Computed values

Crystal & System & Theory & Remark & Initial-state Ga 1s core-level shift (CLS) from the mean Ga binding energy in the defect-free film [eV] & Change in the atom's initial-state Ga 1s binding energy on introducing the defect [eV] \\
\hline
indium gallium oxide (amorphous, 1 In per 1 Ga) & Ga atom (bonded to 4 O; 3.45 Å from the defect) at two interstitial H from a split H2 (charge 0; as one H on metal and a hydroxyl; the metals nearest to either H are In at 1.8 Å, Ga at 2.3 Å, In at 2.7 Å, In at 2.7 Å and In at 2.8 Å) & r²SCAN & not checked against measurements; a learned potential made the glass; with the core hole its sign may differ & 0.01 & 0.00 \\
am-Ga2O3 & Ga atom (bonded to 5 O; 3.11 Å from the defect) at an O vacancy holding one H (charge +1; as H on metal; the missing O was bonded to 3 Ga; nearest metals Ga at 1.6 Å, Ga at 2.8 Å, Ga at 3.0 Å, Ga at 3.1 Å and Ga at 3.3 Å) & r²SCAN & not checked against measurements; a learned potential made the glass; without the cell's charged background, about 0.2 eV higher per unit of positive charge; with the core hole its sign may differ & 0.52 & 0.50 \\